DFT results

formula  symmetry  system  method  remark  Franck–Condon shift d_FC in charge state 0, from the geometry of charge state -1 [eV]  electron–phonon coupling strength (Huang–Rhys factor) in charge state 0, from the geometry of charge state -1
monoclinic HfO2  P2_1/c  lutetium-for-hafnium substitution, net spin 1 μB at charge 0 and 0 μB at charge -1  HISS  the same atoms are lower as another defect; from an extrapolated curve; such values missed their lab check  1.30  40